First-principles data

AgPt3F16 (space group #2) was studied in r²SCAN, where its mass density equals 6.02 g/cc, its energy relative to competing phases equals 1 meV/atom, its atomisation energy per atom equals 3.08 eV/atom and its DOS(E_F) equals 0.40 per eV per atom. Co2Ni2N (space group #51) was studied in r²SCAN, where its mass density equals 8.24 g/cc, its energy relative to competing phases equals 106 meV/atom, its atomisation energy per atom equals 4.63 eV/atom and its DOS(E_F) equals 0.47 per eV per atom. Within r²SCAN, Li2Hf4Sb4ON (space group #10) is found to have a mass density of 8.94 g/cc, an atomisation energy per atom of 4.82 eV/atom and a DOS(E_F) of 0.306 per eV per atom. Within r²SCAN+rVV10, PdSnS (space group Pca21) is found to have a mass density of 7.36 g/cc, an energy relative to competing phases of -32 meV/atom and an atomisation energy per atom of 4.23 eV/atom. GaCrO3 (space group #12) was studied in r²SCAN, where its mass density equals 5.35 g/cc, its energy relative to competing phases equals 6 meV/atom and its atomisation energy per atom equals 5.22 eV/atom. Na3Mg2Nb9Ru2 (space group #123) was studied in r²SCAN, where its mass density equals 5.88 g/cc, its energy relative to competing phases equals 68 meV/atom, its atomisation energy per atom equals 4.88 eV/atom and its DOS(E_F) equals 1.04 per eV per atom. Within r²SCAN+U+rVV10, CuSe2O5 (space group C2/c) is found to have a mass density of 4.64 g/cc and an energy relative to competing phases of -9 meV/atom. Ta7B2C6 (space group P-3m1) was studied in r²SCAN, where its mass density equals 14.07 g/cc, its energy relative to competing phases equals 18 meV/atom, its atomisation energy per atom equals 8.27 eV/atom and its DOS(E_F) equals 0.32 per eV per atom. Within r²SCAN, BiAlF6 (space group #148) is found to have a mass density of 6.69 g/cc, an energy relative to competing phases of 106 meV/atom and an atomisation energy per atom of 4.53 eV/atom. Hf3SiC2 (space group #194) was studied in r²SCAN, where its mass density equals 11.20 g/cc, its energy relative to competing phases equals 58 meV/atom, its atomisation energy per atom equals 7.45 eV/atom and its DOS(E_F) equals 0.27 per eV per atom. Within r²SCAN, W3Tc7CoSi5 (space group #160) is found to have a mass density of 11.06 g/cc, an energy relative to competing phases of 73 meV/atom, an atomisation energy per atom of 6.29 eV/atom and a DOS(E_F) of 0.35 per eV per atom. Within r²SCAN+U+rVV10, Zn2V3O8 (space group #212) is found to have a mass density of 4.81 g/cc and an energy relative to competing phases of 7 meV/atom. Cs2HfO2(O2) (space group #63) was studied in r²SCAN, where its mass density equals 6.18 g/cc, its energy relative to competing phases equals 73 meV/atom and its atomisation energy per atom equals 5.02 eV/atom. Within r²SCAN, Na8Mg2In4SnGeTeSe4S11 (space group P1) is found to have a mass density of 3.30 g/cc, an energy relative to competing phases of 32 meV/atom and an atomisation energy per atom of 3.37 eV/atom. Within r²SCAN+U, Sr16Mn8O29 (space group #1) is found to have a mass density of 5.23 g/cc and an energy relative to competing phases of -5 meV/atom. Within r²SCAN+rVV10, B3ON2F (space group #9) is found to have a mass density of 2.30 g/cc, an energy relative to competing phases of 31 meV/atom and an atomisation energy per atom of 6.58 eV/atom. Within r²SCAN+rVV10, Nb2Pt6B (space group I4/mcm) is found to have a mass density of 16.64 g/cc, an atomisation energy per atom of 6.63 eV/atom and a DOS(E_F) of 0.761 per eV per atom. Within r²SCAN, Sr2PtO4 (space group #61) is found to have a mass density of 7.33 g/cc, an energy relative to competing phases of 12 meV/atom and an atomisation energy per atom of 5.06 eV/atom. Ca2HfO4 (space group #55) was studied in r²SCAN, where its mass density equals 5.84 g/cc, its energy relative to competing phases equals 3 meV/atom and its atomisation energy per atom equals 6.65 eV/atom. Ba7BiCu4Ir4O24 (space group #1) was studied in HSE06, where its mass density equals 8.04 g/cc and its energy relative to competing phases equals 32 meV/atom. NaPd3AsP5 (space group #15) was studied in PBEsol, where its mass density equals 5.54 g/cc. Zn2PCl (space group I-42d) was studied in r²SCAN+rVV10, where its mass density equals 3.81 g/cc, its energy relative to competing phases equals 23 meV/atom and its atomisation energy per atom equals 2.73 eV/atom. Within r²SCAN+rVV10, melilite-type Ba2MgGe2O7 is found to have a mass density of 4.78 g/cc, an energy relative to competing phases of -9 meV/atom and an atomisation energy per atom of 5.51 eV/atom. Al2TeO6 (space group #162) was studied in r²SCAN, where its mass density equals 5.53 g/cc and its atomisation energy per atom equals 5.23 eV/atom.